Simulation summary

1. Fe3GaN [Cmcm, #63]: HSE06 magnetic moment 1.90 μB/atom
2. CsRbCa2As2 [P4mm, #99]: r2SCAN hole mass (harmonic mean over directions) 0.985 m_e
3. Mn2B2Ge [Cmmm]: r2SCAN density of states within about 0.2 eV of the Fermi level 0.714 states/eV per atom, spin polarisation near the Fermi level -34.33 %, largest spin moment on one atom 2.110 μB
4. CaPbTe2 [P4/mmm, #123]: TPSS volume 33.9 Å³/atom